Q: What does GGA-PBEsol give for monoclinic Al4 O8 Si1 in C2/m?
A: The bulk modulus B$_{0}$ is 191 GPa.
Measurements on Al4 O8 Si1 (mullite, Pbam) find a bulk modulus of 167.5 GPa (single crystal, 298 K, derived from single-crystal elastic constants, resonant ultrasound spectroscopy).